DFT results

## Hf5Si3 (space group P63/mcm)
DFT (r2SCAN) results
computed band-gap energy: 0.00 eV

## AgBiTe2 (space group P3m1)
hybrid DFT (HSE06) results
computed band-gap energy: 0.83 eV
measured: AgBiTe2 (rocksalt (B1), Fm-3m): band gap = 0.3 eV

## KAcF4 (space group P4/mmm)
GW (G0W0@r2SCAN) results
computed band-gap energy: 10.50 eV

## Sr3SbBr3 (space group Pm-3m)
HSE06 with spin-orbit coupling results
computed band-gap energy: 2.03 eV

## FeTaV2O8 (space group Imm2)
r2SCAN+U results
computed band-gap energy: 0.71 eV

## ScHS2 (space group Cmc21)
hybrid DFT (HSE06) results
computed band-gap energy: 2.28 eV

## Sr4FeO5 (space group C2)
r2SCAN+rVV10 results
computed band-gap energy: 1.21 eV

## CrSeO4 (space group Pm)
hybrid DFT (HSE06) results
computed band-gap energy: 2.59 eV